Simulation summary

cubic intermetallic Y<sub>7</sub>Mg (Fm-3m) was studied in r2SCAN meta-GGA, where its ε<sub>2</sub>^inter(0.5 eV) equals 97, its ε<sub>2</sub>^inter(0.75 eV) equals 46, its ε<sub>2</sub>^inter(1 eV) equals 31, its ε<sub>2</sub>^inter(1.25 eV) equals 31, its ε<sub>2</sub>^inter(1.5 eV) equals 25 and its ε<sub>2</sub>^inter(2 eV) equals 13.
Within r2SCAN meta-GGA, orthorhombic intermetallic LaNiAg (Cmcm) (remark: metallic, and in good metals electrons carry most of the heat) is found to have a Wiedemann–Franz estimate of κ<sub>e</sub> at T = 300 K of 19 W/m·K, a B/G of 3.00, a compressional wave velocity of 3.52 km s⁻¹, a v<sub>t</sub> of 1.69 km s⁻¹, an average sound speed v<sub>avg</sub> of 1.90 km s⁻¹, a Debye temperature T<sub>D</sub> of 204 K and a κ<sub>ph</sub>,min of 0.50 W/m·K.
EuRhSi3 (I4mm) was studied in r2SCAN meta-GGA, where its ρλ along the worst axis equals 33.5 ×10⁻¹⁶ Ω m².
La2Au4AlSi3 (P-4m2) was studied in r2SCAN meta-GGA, where its ε<sub>2</sub>^inter(3 eV) equals 13 and its ε<sub>2</sub>^inter(5 eV) equals 7.8.
Within r2SCAN meta-GGA, TlK2RbF6 (#14) is found to have a formation enthalpy of -2.65 eV atom⁻¹.
Within r2SCAN meta-GGA, tetragonal lanthanum nickel indium germanide La<sub>2</sub>Ni<sub>4</sub>InGe<sub>3</sub> (P-4m2) is found to have an ε<sub>2</sub>^inter(0.5 eV) of 72, an ε<sub>2</sub>^inter(0.75 eV) of 32, an ε<sub>2</sub>^inter(1 eV) of 23, an ε<sub>2</sub>^inter(1.25 eV) of 17, an ε<sub>2</sub>^inter(1.5 eV) of 16 and an ε<sub>2</sub>^inter(2 eV) of 14.
monoclinic AgOs<sub>2</sub>O<sub>2</sub>Br<sub>6</sub> (Cm) was studied in r2SCAN+rVV10, where its perceptual lightness L* equals 64, its colour parameter a* equals -2, its CIELAB b* equals 3 and its chroma (C*<sub>ab</sub>) equals 4.
Pd6ZnAl (P4/mmm) was studied in r2SCAN meta-GGA, where its zz component of the Zn electric-field-gradient tensor in its principal axis system equals 0.47 ×10²¹ V/m², its Zn quadrupolar asymmetry parameter η<sub>Q</sub> equals 0.00, its Zn quadrupolar coupling constant C<sub>Q</sub> (absolute value) equals 1.38 MHz, its frequency of the uppermost Zn NQR line equals 0.415 MHz, its zz component of the Al electric-field-gradient tensor in its principal axis system equals -0.23 ×10²¹ V/m² and its Al quadrupolar asymmetry parameter η<sub>Q</sub> equals 0.00.